{"compound": "Ti3WGeSi7", "space_group": "No. 3", "system": "neutral Ti vacancy (VTi) (next to 10 Si, 2 Ti and 2 W), relative to the pure elements, supercell of 36 atoms", "method": "HSE06", "remark": "doubtful: it includes the strain energy of another functional's geometry", "formation energy E_f [eV]": 4.01}
{"compound": "alpha-CTa2", "system": "neutral B at an interstitial site (B(i)), 27-atom host supercell, Ta-rich regime", "method": "PBEsol", "formation energy E_f [eV]": -0.19}